LC-ωPBE-D3(BJ)/SMD//B3LYP-D4 gives the Si–N bond-breaking reaction between HF and Si(NHSiH$_3$)(NH$_2$)$_2$-NHSiH$_3$ (silicon nitride in the cluster approximation) under aqueous conditions (3 additional explicit waters, etchant concentration 1 mol/L, associative mechanism, alternative to the lowest-energy path located) (remark: this method missed its lab check; ωB97M-V's Si-N barriers are far below those from measured etch rates) a Δ‡G at 25 °C (greatest increase from the reactants or any preceding local minimum) of 61.7 kJ/mol.